Computed values

compound & case & method & remark & defect level (0/-1) above E_V of a-Si₃N₄ [eV] \\
\hline
O vacancy near the interface of SiO₂ on Si₃N₄ & a-Si₃N₄ side, 0.2 Å from interface 1, site with 2 Si nearest neighbors & r2SCAN & one site in one model; the glass itself may hold the carrier; the carrier is trapped on other atoms nearby; the same calculation in HSE06 missed its lab check & 2.70 \\